Simulation summary

crystal  space group  case  functional  remark  highest zone-center phonon [cm⁻¹]
monoclinic In3Ga2P4Sb  Cm  -  DFT-PBEsol  without LO-TO splitting  353
Cs2MgPbSe4  I-42m  -  PBEsol+D3  without LO-TO splitting  275
hexagonal WPt5  P-62m  at 3 GPa  DFT-r2SCAN  without LO-TO splitting  188
tetragonal HfRuNiSi2  I-4m2  -  HSE12  without LO-TO splitting  546
tetragonal AgCuHgSiSe4  I-4  -  PET-OMat-S (machine-learned potential)  without LO-TO splitting  378
rhombohedral SrPd2Au  R-3m  -  PET-OMAD-S (machine-learned potential)  without LO-TO splitting  185
rhombohedral LiAg2BiCl6  R3  -  DFT-PBEsol  without LO-TO splitting  250
orthorhombic CaLaRhPt  Amm2  -  MACE-MPA-0 (machine-learned potential)  without LO-TO splitting  174
rhombohedral SrZn3  R-3m  -  DFT-PBEsol  without LO-TO splitting  202
NbTaWMo  Cmm2  -  PET-OMat-S (machine-learned potential)  without LO-TO splitting  219
rhombohedral YRhH6  R-3m  -  DFT-PBEsol  without LO-TO splitting  2001
rhombohedral Ga8PAs6Sb  R3m  -  DFT-r2SCAN  without LO-TO splitting  364
alpha-TiAu  -  -  HSE12  without LO-TO splitting  314
CdCN2  R-3m  -  DFT-PBEsol  without LO-TO splitting  2042
trigonal Al2B2P3As  P3m1  +3% shear strain between [0001] and [11-20]  DFT-r2SCAN  without LO-TO splitting  730
tetragonal Ba2TaSnO6  P4/mmm  +1.5% uniaxial strain along [110]  DFT-HSE06  without LO-TO splitting  645
tetragonal AgZnPO4  I-4  +0.8% biaxial strain in the (001) plane  PBEsol+U  without LO-TO splitting  994
trigonal Tl2ZrF6  P-3m1  at 5 GPa  SOGGA  without LO-TO splitting  586
perovskite LaLuO3  -  -1% uniaxial strain along [100]  DFT-PBEsol  without LO-TO splitting  631
NbW4MoC6  P-6m2  -  DFT-PBEsol  without LO-TO splitting  746
tetragonal VPd2Ag  P4/mmm  -  optPBE-vdW  without LO-TO splitting  258
hexagonal SrRuZn  P-6m2  -  vdW-DF  without LO-TO splitting  200
hexagonal MnAu5  P-62m  at 3 GPa  DFT-PBEsol  without LO-TO splitting  180
ZrSn3S8  R-3m  -  HSE06+D3(BJ)  without LO-TO splitting  357
tetragonal BaZrCu  P4/nmm  -  DFT-PBEsol  without LO-TO splitting  179
NiAs-type TiS  -  -3.6% uniaxial strain along [1-100]  DFT-HSE06  without LO-TO splitting  361
In2Ga2STe3  P3m1  +1.5% biaxial strain in the (0001) plane  r2SCAN+D3(BJ)  without LO-TO splitting  282
tetragonal TiNbO4  I-4m2  -1% uniaxial strain along [001]  SevenNet-0 (machine-learned potential)  without LO-TO splitting  461
rhombohedral SrCAs2  R-3m  -  DFT-PBEsol  without LO-TO splitting  1099
tetragonal Al2ZnGeN4  I-4  -  DFT-r2SCAN  without LO-TO splitting  738
tetragonal Rh2AgZn3  P4/mmm  -  SevenNet-l3i5 (machine-learned potential)  without LO-TO splitting  204
triclinic ZnAl2SeTe3  P1  -  DFT-PBEsol  without LO-TO splitting  343